{"formula": "Suzuki-type Li6MgCl8", "sg": "Fm-3m, no. 225", "xc": "HSE", "formation energy from the elements [eV/atom]": -1.96}